Simulation summary

Formula & Space group & System & Theory & Remark & ΔE_sub [eV] \\
\hline
MoTiW2Se8 & Pmm2 & Se-site Bi (BiSe) (next to 1 Mo and 2 W), 1 of 16 replaced & r²SCAN+SOC & doubtful: it includes the strain energy of another functional's geometry & 2.30 \\
cubic FeBaO3 & Pm-3m & O-site B (BO), 1 of 24 replaced & r²SCAN+rVV10 & doubtful: it includes the strain energy of another functional's geometry & -1.88 \\